1. rutile SnO2(110) with 1.6 H/nm² adsorbed on the clean surface, A = 1.29 nm² per surface cell: r2SCAN+rVV10 (remark: electrons probably enter the slab's conduction band, so it's sensitive to the cell and method; sensitive to the slab's thickness) shift of the vacuum level from the unmodified surface (against the potential deep in the slab) -1.50 eV
2. initially bare rutile GeO2(110), after adsorbing 5.6 HCl per nm², 1.07 nm² cell: RPBE//r2SCAN+rVV10 (remark: sensitive to the slab's thickness) shift of the vacuum level from the unmodified surface (against the potential deep in the slab) 0.14 eV
3. a rearranged form of amorphous Ta2O5 with OH, after adsorbing 1.6 HCl per nm², 1.27 nm² cell: RPBE//r2SCAN+rVV10 (remark: one patch of a glass that a learned potential made; the starting surface has a lower form) shift of the vacuum level from the unmodified surface (against the potential deep in the slab) 0.78 eV
4. a rearranged form of amorphous Si3N4 with NH2 and NH, after adsorbing 3.4 HF per nm², 1.16 nm² cell: HSE06//r2SCAN+rVV10 (remark: a rebuilt layer, which a real surface needn't reach; one patch of a glass that a learned potential made; the starting surface has a lower form) shift of the vacuum level from the unmodified surface (against the potential deep in the slab) -0.14 eV